DFT results

MACE-MPA-0 (machine-learned potential) predicts that Ga₃PSb₂ [#119] has a highest Γ-point phonon frequency of the simulation cell of 314.1 cm-1. DFT-PBEsol gives In4P3Sb [Pmm2] a highest Γ-point phonon frequency of the simulation cell of 317.9 cm-1. DFT-PBEsol predicts that InCsS₂ [#15] has a highest Γ-point phonon frequency of the simulation cell of 336.8 cm-1. rVV10 predicts that SnSTe [#14] has a highest Γ-point phonon frequency of the simulation cell of 316.5 cm-1.